First-principles data

r2SCAN on HSE06 geometries predicts that a technetium dopant on a titanium site (Tc_Ti) in rutile TiO2 (charge +1, spin 1, about C2 symmetry, nucleus: Ti with 6 O at 1.91 to 2.07 Å, 3.63 Å from the atom with the most spin, mean of 2 alike) (remark: hardly checked against measurements for such a metal; in a test radical the isotropic part was over 25% off the all-electron value) has an isotropic ⁴⁷Ti hyperfine coupling a of -2.11 MHz and an axial ⁴⁷Ti hyperfine coupling b (A∥ = a + 2b) of -0.30 MHz. r2SCAN on HSE06 geometries gives the vacancy-titanium pair (Va_O–Ti_Hf) in zircon-type HfSiO4 (charge -1, spin 1/2, about Cs symmetry, nucleus: Ti with 7 O at 2.11 to 2.27 Å, part of the defect and with the most spin) (remark: transition-metal guests' couplings missed their lab check; much of the isotropic part may be the PAW potential's error; the orbital term is left out, and may be large; in a test radical the isotropic part was over 25% off the all-electron value) an isotropic ⁴⁷Ti hyperfine coupling a of 25.9 MHz.